First-principles data

r²SCAN gives AgTe2 (space group Pa-3, #205) a heat of formation of -0.04 eV per atom.

an independent-particle absorption spectrum (r2SCAN+rVV10, shifted to G0W0's gap) gives Ba2Sb2Sr (space group P21/c, #14) an independent-particle birefringence Δn in the long-wavelength limit of 0.047, a spread in the absorption edge across light polarizations of 0.20 eV, a zero-frequency IPA refractive index n(0) of 2.68, an IPA optical dielectric constant of 7.20 and a computed absorption onset offset E_onset − Eg of 0.08 eV.

r²SCAN predicts that CrMg2S8Y3 (space group R-3m, #166) has a magnetic moment per atom of 0.00 μB per atom.

Boltzmann equation in r2SCAN+U gives PbCu2O2 (space group C2/c) a κC/(κP + κC) at T = 300 K (r2SCAN+U phonon BTE) of 6.18 %, a r2SCAN+U Boltzmann-transport phonon thermal conductivity anisotropy factor (highest/lowest direction) at T = 300 K of 1.34, a minimum over directions of the lattice thermal conductivity κl at 300 K from Boltzmann transport using r2SCAN with a Hubbard U correction of 2.39 W/mK, a r2SCAN+U BTE mode-averaged phonon linewidth normalized by frequency at 300 K of 2.38 % and a directionally averaged κL at 300 K (BTE, r2SCAN+U) of 2.67 W/mK.